Computed values

r²SCAN run on ZnSnSi₄O₁₀ (#130) (remark: has imaginary modes) finished: most imaginary phonon frequency = -63 cm-1, highest phonon frequency = 1239 cm-1, highest longitudinal phonon frequency at gamma = 1239 cm-1
HSE06 run on CaScO(AsO₄) (#15) finished: electronic permittivity = 3.24, refractive index = 1.80, birefringence = 0.108, reflectance below the gap = 0.082, electronic polarisability = 10.6 Å³ per formula unit
r²SCAN run on VSbO₅ (#15) finished: nearest neighbours (V–O) = 1.70 Å, nearest neighbours (Sb–O) = 1.92 Å
r²SCAN run on PbCl2-type ThS₂ (#62), temperature: 300 K finished: median free path (heat carriers) = 22 nm, median speed (heat carriers) = 2.0 km/s, median lifetime (heat carriers) = 10 ps
r²SCAN run on BaMg(SO₄)₂ (#148), temperature: 300 K finished: lattice thermal conductivity (a) = 3.0 W/(m K), lattice thermal conductivity (b) = 3.0 W/(m K), lattice thermal conductivity (c) = 1.8 W/(m K)
r²SCAN run on AgRuTeO₆ (#163) finished: calculated least direct gap = 0.23 eV, calculated band gap with spin-orbit coupling = 0.22 eV
r²SCAN run on CaZrN2 (R-3m), at 600 K finished: median free path (heat carriers) = 6.5 nm, median speed (heat carriers) = 4.2 km/s, median lifetime (heat carriers) = 1.6 ps
r²SCAN run on ZrGeO₄ (#88) finished: Frohlich coupling (hole) = 4.2, Frohlich coupling (electron) = 2.5